First-principles data

Formula, Space group, Method, Remark, Result
Ga2Fe3Nb, P-3m1, DFT (PBEsol), -, second-order elastic constant C13 130.0 GPa; second-order elastic constant C33 397.7 GPa; second-order elastic constant C44 94.57 GPa; largest local spin magnetic moment μ_spin 0.767 μB; Voigt-Reuss-Hill Poisson ratio ν_VRH 0.291; polycrystalline longitudinal sound velocity 6.310 km/s
AlCu2Co2, I4/mmm, DFT (PBEsol), -, second-order elastic constant C13 172.1 GPa; second-order elastic constant C33 204.6 GPa; second-order elastic constant C44 144.9 GPa; largest local spin magnetic moment μ_spin 0.633 μB; magnetocrystalline anisotropy per atom (positive favours an easy axis over an easy plane) -0.077 meV atom⁻¹; MAE density (easy axis if positive) -1.101 MJ/m³
Pt8Co, I4/mmm, r2SCAN meta-GGA, -, second-order elastic constant C13 220.5 GPa; second-order elastic constant C33 337.8 GPa; second-order elastic constant C44 109.3 GPa; largest local spin magnetic moment μ_spin 2.344 μB; Voigt-Reuss-Hill Poisson ratio ν_VRH 0.351; polycrystalline longitudinal sound velocity 4.325 km/s
Ru2CoAl2, I4/mmm, DFT (PBEsol), -, second-order elastic constant C13 152.7 GPa; second-order elastic constant C33 267.9 GPa; second-order elastic constant C44 160.1 GPa; largest local spin magnetic moment μ_spin 1.860 μB; magnetocrystalline anisotropy per atom (positive favours an easy axis over an easy plane) 0.025 meV atom⁻¹; MAE density (easy axis if positive) 0.302 MJ/m³
Hf2GaN, R3m, DFT (PBEsol), -, second-order elastic constant C13 106.1 GPa; second-order elastic constant C33 285.7 GPa; second-order elastic constant C44 115.0 GPa; Voigt-Reuss-Hill Poisson ratio ν_VRH 0.231; polycrystalline longitudinal sound velocity 5.105 km/s; transverse elastic wave velocity in the polycrystal 3.020 km/s
Ni7Pd3, P-6m2, DFT (PBEsol), -, second-order elastic constant C13 143.6 GPa; second-order elastic constant C33 346.2 GPa; second-order elastic constant C44 49.03 GPa; largest local spin magnetic moment μ_spin 0.775 μB; Voigt-Reuss-Hill Poisson ratio ν_VRH 0.354
Cu4MnS5, I-4, DFT (PBEsol), -, second-order elastic constant C13 84.68 GPa; second-order elastic constant C33 117.5 GPa; second-order elastic constant C44 31.69 GPa; largest local spin magnetic moment μ_spin 1.563 μB; Voigt-Reuss-Hill Poisson ratio ν_VRH 0.385; polycrystalline longitudinal sound velocity 5.231 km/s
MnRaSbF, P4/nmm, DFT (PBEsol), not the ground state, second-order elastic constant C13 39.88 GPa; second-order elastic constant C33 45.93 GPa; second-order elastic constant C44 22.39 GPa; largest local spin magnetic moment μ_spin 3.616 μB; Voigt-Reuss-Hill Poisson ratio ν_VRH 0.336; polycrystalline longitudinal sound velocity 3.038 km/s
GaAl4P2As3, I-4m2, DFT (PBEsol), -, "second-order elastic constant C13 57.68 GPa; second-order elastic constant C33 116.6 GPa; second-order elastic constant C44 54.88 GPa; Voigt-Reuss-Hill Poisson ratio ν_VRH 0.266; theoretical Vickers hardness (H_v, empirical model) 6.478 GPa; polycrystalline longitudinal sound velocity 6.167 km/s"
MnScGe, P4/nmm, DFT (PBEsol), -, second-order elastic constant C13 71.77 GPa; second-order elastic constant C33 210.2 GPa; second-order elastic constant C44 63.75 GPa; largest local spin magnetic moment μ_spin 2.129 μB; Voigt-Reuss-Hill Poisson ratio ν_VRH 0.265; polycrystalline longitudinal sound velocity 5.871 km/s
Na3Ba3As2Bi, P-62m, DFT (PBEsol), -, second-order elastic constant C13 19.22 GPa; second-order elastic constant C33 66.20 GPa; second-order elastic constant C44 25.32 GPa; Voigt-Reuss-Hill Poisson ratio ν_VRH 0.214; polycrystalline longitudinal sound velocity 3.466 km/s; transverse elastic wave velocity in the polycrystal 2.090 km/s
Cd2ZnS2Te, P3m1, DFT (PBEsol), -, second-order elastic constant C13 38.38 GPa; second-order elastic constant C33 95.58 GPa; second-order elastic constant C44 16.08 GPa; Voigt-Reuss-Hill Poisson ratio ν_VRH 0.346